When hexagonal AgCu2 (space group P63/mmc) is calculated with r2SCAN, the calculated density is 9.446 g cm⁻³, the mean NN distance is 2.515 angstrom, the cell parameter a is 4.323 angstrom, the unit-cell edge length c is 5.103 angstrom and the average Ag-site bond length (11 nearest neighbors) is 2.674 angstrom.

When tetragonal MnPd (space group P4/mmm) is calculated with PBEsol, the calculated density is 9.609 g cm⁻³, the mean NN distance is 2.671 angstrom and the average Pd-site bond length (12 nearest neighbors) is 2.705 angstrom.